Computed values

| formula | symmetry | theory | result |
|---|---|---|---|
| Ca2LaAg2Ge2 | R-3m | DFT-r2SCAN | calculated band gap 0.00 eV |
| RbCuPS4 | I4/mcm | r²SCAN+rVV10 | nearest neighbours (P–S) 2.05 Å; nearest neighbours (Cu–S) 2.30 Å; nearest neighbours (Rb–S) 3.41 Å |
| PbHg₃F₈ | Pm3̄m | DFT-r2SCAN | energy above hull 1 meV/atom; cohesive energy 2.79 eV/atom; density 8.94 g/cm³; formation energy with spin-orbit coupling -1.805 eV/atom |
| RbBa₃TaO₆ | R3̄c | DFT-r2SCAN | quadrupole coupling size (Ba) 111 MHz; highest NQR line (Ba) 55.8 MHz; field gradient Vzz (Ta) 4.94 ×10²¹ V/m²; field gradient's asymmetry (Ta) 0.00; quadrupole coupling size (Ta) 379 MHz; highest NQR line (Ta) 81.1 MHz |